Calculated properties

- SnMoS4 in Pmmn: LDA density of states within about 0.4 eV of the Fermi level 0.387 states/eV per atom
- trigonal ordered HfS0.5Se0.75Te0.75 in P3m1, Te_Se^{×} (site 2 of 3), 36-atom supercell: optB88-vdW density of states within about 0.4 eV of the Fermi level 0.212 states/eV per atom
- monoclinic ordered InP0.25As0.25Sb0.5 in Cm, Si_Sb (site 2 of 2), (001) biaxial strain ε∥ = +3% (ordered-cell indexing), 25% Si: r2SCAN density of states within about 0.4 eV of the Fermi level 0.170 states/eV per atom
- cubic Li2PtSb in F-43m, Li_Pt^{×}, 32-atom supercell: optB88-vdW density of states within about 0.4 eV of the Fermi level 0.280 states/eV per atom
- BaMn2P2 in I4/mmm, As substituting for P, 1 in 10: r2SCAN density of states within about 0.4 eV of the Fermi level 0.563 states/eV per atom, spin polarisation near the Fermi level -24.09 %, net spin moment of the cell 17.88 μB, largest spin moment on one atom 1.871 μB
- Pd2Te2SeS in P3m1, N substituting for Se (site 2 of 2), 1 in 6: LDA density of states within about 0.4 eV of the Fermi level 0.468 states/eV per atom
- LaPt2Zn in P63/mmc: PBEsol density of states within about 0.4 eV of the Fermi level 0.457 states/eV per atom
- trigonal ordered Ta1.5Nb0.5VN3 in P3: TPSS density of states within about 0.4 eV of the Fermi level 0.186 states/eV per atom
- hexagonal Ti5Si3 in P63/mcm: LDA density of states within about 0.4 eV of the Fermi level 0.702 states/eV per atom
- YCI, N substituting for C in a sheet, 25% N: WC density of states within about 0.4 eV of the Fermi level 0.179 states/eV per atom
- SnSi2 in Cm, P substituting for Si (site 6 of 8), 4.17% P: PBE density of states within about 0.4 eV of the Fermi level 0.152 states/eV per atom
- L12 TiZn3, Ti_Zn^{×}, 32-atom supercell: RPBE (remark: doubtful: the average over energy may be far from the value at the Fermi level itself, and can even change the other way) density of states within about 0.4 eV of the Fermi level 0.707 states/eV per atom
- rhombohedral MoCoAl10 in R-3, Pt_Co, substitution level 1/4: PBE density of states within about 0.4 eV of the Fermi level 0.463 states/eV per atom
- orthorhombic ordered Co2Hf0.5Zr0.5Si2 in Cmmm, Ge_Si (site 1 of 2), x_Ge = 25%: MS2 density of states within about 0.4 eV of the Fermi level 0.460 states/eV per atom
- trigonal TaMoS2Se2 in P3m1, -1.5% biaxial strain in the (0001) plane: optB86b-vdW (remark: doubtful: the average over energy may be far from the value at the Fermi level itself, and can even change the other way) density of states within about 0.4 eV of the Fermi level 0.359 states/eV per atom
- orthorhombic W3VS8 in Pmm2, W_i^{×}, 24-atom supercell: r2SCAN (remark: doubtful: the cells may differ in a second way, such as a distortion that only some of them made, so their differences needn't come from the stated change) density of states within about 0.4 eV of the Fermi level 0.154 states/eV per atom
- cubic FeIn2O4 in Fd-3m: LDA (remark: doubtful) density of states within about 0.4 eV of the Fermi level 0.455 states/eV per atom, spin polarisation near the Fermi level -94.31 %
- CuBr2 in C2/m, Al substituting for Cu, under -0.8% of biaxial strain in the (001) plane, 25% Al: PBE+D3 (remark: doubtful: the average over energy may be far from the value at the Fermi level itself, and can even change the other way) density of states within about 0.4 eV of the Fermi level 0.534 states/eV per atom
- Si7C in R3: r2SCAN (remark: doubtful) density of states within about 0.4 eV of the Fermi level 0.111 states/eV per atom, energy of mixing from Si and C in the Ia-3 structure 52.98 meV/atom
- hexagonal Ti3Co3Ge2Si in P-62m: PBEsol density of states within about 0.4 eV of the Fermi level 0.775 states/eV per atom, spin polarisation near the Fermi level 0.96 %, largest spin moment on one atom 0.049 μB
- cubic Zr3Cu2Zn in Fd-3m, Zn_Zr^{×}, 24-atom supercell: revTPSS density of states within about 0.4 eV of the Fermi level 0.967 states/eV per atom
- monoclinic SnPtTe4 in P2/m: SCAN density of states within about 0.4 eV of the Fermi level 0.378 states/eV per atom
- tetragonal AlCu in P4/mmm, +1.5% biaxial strain in the (001) plane: PBE density of states within about 0.4 eV of the Fermi level 0.310 states/eV per atom
- Na2ZnTaO4 in P-6m2, neutral Ta vacancy, 32-atom cell: r2SCAN density of states within about 0.4 eV of the Fermi level 0.172 states/eV per atom
- tetragonal Ni2B in I4/mcm: rSCAN density of states within about 0.4 eV of the Fermi level 0.561 states/eV per atom
- Zr5C2N3 in R-3m, neutral C-on-N antisite (site 2 of 2), 40-atom cell: PBE density of states within about 0.4 eV of the Fermi level 0.255 states/eV per atom
- r-TiAl2, Zn_Al (next to 6 Al and 6 Ti), substitution level 1/16: PBEsol density of states within about 0.4 eV of the Fermi level 0.439 states/eV per atom
- trigonal Ti2NbN3 in P-3m1: PBE density of states within about 0.4 eV of the Fermi level 0.440 states/eV per atom
- W4Ge3Si5 in Amm2, Sn substituting for Ge (site 2 of 3), 1 in 6: r2SCAN density of states within about 0.4 eV of the Fermi level 0.153 states/eV per atom
- orthorhombic TaMoS4 in Pmmn: r2SCAN+rVV10 (remark: doubtful) density of states within about 0.4 eV of the Fermi level 0.380 states/eV per atom
- rhombohedral SrTa3C6 in R3m: PBEsol density of states within about 0.4 eV of the Fermi level 0.348 states/eV per atom
- rhombohedral BaPb3 in R-3m: PBE density of states within about 0.4 eV of the Fermi level 0.481 states/eV per atom